PBE run on rock-salt TaC, (110) face, 7.9 Å slab finished: D(E) averaged from about 0.2 eV below to about 0.2 eV above E_F = 0.462 states/eV per atom
PBEsol run on Al2PBr, free-standing 2D crystal finished: electron affinity (EA) = 4.35 eV
PBEsol run on trigonal GaAl2PAs2 (P3m1), (11-20) face, 5.9 Å slab finished: computed E_gap = 0.28 eV
MS2 run on orthorhombic Al2Cu (Pmmm), (110) face, 8.7 Å slab finished: work function φ = 4.28 eV